Calculated properties

Task: estimate the r2SCAN result for LaScPtNiZn4 [Amm2, #38].
Answer: mean Sc NN distance 2.679 Å